DFT results

At the r2SCAN+rVV10 level, chalcopyrite CdSnSb2(110) surface shows a valence band maximum below the vacuum level of 4.8 eV.
According to r2SCAN, olivine-type cadmium orthogermanate(100) surface has a surface energy γ of 0.8 J/m2.
At the HSEsol level, Sr2HfS4 (space group Pbam) shows a cell volume per atom of 24 A^3/atom.
According to r2SCAN, Sc6Pd7Ga16 (space group Fm-3m, no. 225) has a density of 7.34 g cm⁻³, a signed distance to the hull of all other phases (positive above) of 70 meV/atom, a cohesion energy of 4.04 eV/atom and a density of states at the Fermi energy of 0.46 per eV per atom.
At the r2SCAN level, the (100) surface of Y6Bi17NiO36 (space group P1) shows a surface energy γ of 0.4 J/m2.
At the r2SCAN level, W11Al4 (space group P4_2/mnm, no. 136) shows a net spin moment of 0.0 μB per atom.
At the r2SCAN, against HSE06's band edges level, P on S's site in CuIn5S8 (space group F-43m) shows a deepest defect transition level, from the nearer of the VBM and CBM of 0.34 eV and a depth of the impurity acceptor level above the top of the valence band of 0.34 eV.
According to r2SCAN+rVV10, FeSn2(CN)6 (space group P-3, no. 147) has a formation energy from the elements of 0.2 eV/atom.